With RPBE//rev-vdW-DF2, we obtain for an adsorbate layer of CN on Ni2Al3(10-11) with Al termination (supercell area of 1.21 nm²) (remark: not checked against measurements; the surface itself rearranges; may be far too high, as forms that rebuild the surface were set aside) a coverage-dependent average formation energy per adsorbate, θ = 10.8 nm⁻², relative to CH4, NH3 and H2 in the gas phase of 3.14 eV.